First-principles data

PBEsol gives TaCo4Ga3 (#139) an atomic volume of 12 Å^3/atom.
r2SCAN gives Ba2Ti2O5 (#47) a lattice parameter a of 4.004 Å, a unit cell dimension b of 4.015 Å, a cell parameter along the c axis of 8.018 Å, a crystal density of 5.803 g/cm³ and a nearest-neighbor distance averaged over all atoms of 2.163 Å.
PBEsol predicts that W3MoO12 (Pmm2) (+1% biaxial strain in the (010) plane, other dimensions held) (remark: doubtful) has a conduction-band effective mass of 0.23 m₀.
HSE06 predicts that CaCd2S3 (#12) (on the lattice of CaMg2S3) has a calculated E_g^dir of 2.858 eV, a hole eff. mass (directional harmonic avg.) of 0.438 m₀, a G_H of 44.07 GPa, a Young's modulus E in the Hill approximation of 116.2 GPa, a Poisson's ratio (Hill) of 0.319 and an isotropic aggregate V_P of 5.664 km s⁻¹.
r2SCAN gives In5N2P3 (#44) an atomic volume of 21 Å^3/atom.
Measurements on CrSi (P213) find a formation enthalpy of -60.4 kJ/mol, or -0.313 eV/atom (298 K). MACE-MPA-0 (machine-learned potential) gives B20 chromium monosilicide a formation energy per atom of -0.3 eV per atom.
MGGAC gives H2VO3 (#15) (spins ferromagnetic) a maximum spin magnetic moment on a single atom of 1.084 μB.
r²SCAN-L gives LaZrAgN (Cmcm) (+1% biaxial strain in the (100) plane) a mean density of states in a window of roughly ±0.2 eV centred on E_F of 0.568 states/eV per atom.
r2SCAN predicts that InB6N4As3 (Imm2) has a lattice parameter a of 3.044 Å, a unit cell dimension b of 3.050 Å, a cell parameter along the c axis of 31.04 Å, a crystal density of 5.306 g/cm³, a nearest-neighbor distance averaged over all atoms of 1.826 Å and a distance from indium to the closest atom in its first coordination shell of 2.131 Å.
r²SCANh predicts that Mg4MnSe4Te (I-4) has a net magnetization of 0.5 μB/atom.
LDA gives RbKNaP (P63mc) a conduction-band effective mass of 0.13 m₀.
PET-OMat-S+D3(BJ) (machine-learned potential) predicts that Mg2Hg6S5Se3 (#156) has a formation energy per atom of -0.5 eV per atom.
PET-OMat-S (machine-learned potential) gives UTcC2 (Pnma) (+3% shear strain between [001] and [100]) a strain energy E_s of 5.846 meV per atom and a shear stress of 5.176 GPa.
rev-vdW-DF2 predicts that Ge2BiIn3Te8 (#6) has a formation energy per atom of -0.2 eV per atom.
When K2UO4 (I4/mmm) is measured, the formation enthalpy is -2.8438 eV/atom (298.15 K, solution calorimetry). PBEsol predicts that K2UO4 (I4/mmm) has a formation energy per atom of -2.7 eV per atom.
r²SCAN+D3(BJ) gives AuGaF5 (#85) (remark: doubtful: differences from other cells or methods may come from unequal k-meshes, smearings or other settings) a mean density of states in a window of roughly ±0.4 eV centred on E_F of 0.138 states/eV per atom.